Calculated properties

At the HSE06//r2SCAN+rVV10 level, a single Ir adatom on Si(100)-(2×1), with one Cl on each dimer atom (remark: the same calculation in r2SCAN+rVV10 missed its lab check on barriers; the adatom is metastable, as it's lower once it enters or rearranges the surface; it may sink or react before it hops; it lies within the top layers, so is no ordinary adatom) shows an Ed (hopping, second easiest direction) of 1.516 eV.

At the DFT-PBEsol level, a single molybdenum adatom on Ta(110) whose surface layer is a quarter Bi (remark: not checked against measurements; the adatom is metastable, as it's lower once it enters or rearranges the surface; it may sink or react before it hops; the adatom is partly embedded, or the surface buckles under it; probably depends on the cell's size; the added element's arrangement is assumed) shows an Ed (hopping, second easiest direction) of 1.166 eV.

According to r2SCAN+rVV10, a lone copper adatom on a pseudomorphic Ru monolayer film on Mo(110) (remark: not checked against measurements; a lower route may have been missed; the added element's arrangement is assumed) has an Ed (hopping, second easiest direction) of 0.647 eV.

At the HSE06//r2SCAN+rVV10 level, a Ti adatom on bare AlN(101̄0) (remark: the same calculation in r2SCAN+rVV10 missed its lab check on barriers; the adatom is metastable, as it's lower once it enters or rearranges the surface; assumes that the spin changes freely along the path) shows an Ed (hopping, second easiest direction) of 2.064 eV.